DFT results

Compound, Symmetry, System, Method, Remark, Result
IrO₂, "P4₂/mnm, tetragonal", "Ga diffusion via vacancies, on Ir's site, paired with a vacancy of Ir", r2SCAN meta-GGA, -, Bader charge of Ga (at the transition state) 2.01 e; magnetic moment of Ga (at the transition state) 0 μB; relaxation volume (at the transition state) 0.6 Å³; shortest Ga-O distance (at the transition state) 1.90 Å
clean β-Ga₂O₃(010) slab, -, "surface Ga atom (bonded to 3 O, and to O of the adsorbate; 0.1 Å below the adsorbate-free surface's top heavy atom) beside intact adsorbed iPrOH, coverage 0.73 per nm²", r²SCAN on r²SCAN+rVV10 geometries, "the surface is metastable, as it has a lower form", "Bader charge of Ga (ground state) 1.88 e; Bader charge of Ga (with the core hole, counting its charge) 2.28 e"
clean In₀.₅Ga₀.₅As(110), -, "surface Ga atom (bonded to 3 As, and to C of the adsorbate; 0.2 Å below the adsorbate-free surface's top heavy atom) beside reacted GaMe3 (split into C2H6Ga (on As) and CH3 (on Ga)), coverage 0.69 per nm²", r²SCAN on r²SCAN+rVV10 geometries, the alloy is an ordered stand-in; other products may be lower, "Bader charge of Ga (ground state) 0.90 e; Bader charge of Ga (with the core hole, counting its charge) 0.89 e"